Crystal; Space group; Theory; Remark; Energy of mixing from SnGe2SiO8 and SnHf2SiO8 in the Pm structure [meV/atom]
monoclinic SnHfGeSiO8; Pm; GGA-PBEsol; doubtful: the cell and its end members may not have kept one structure; 15.67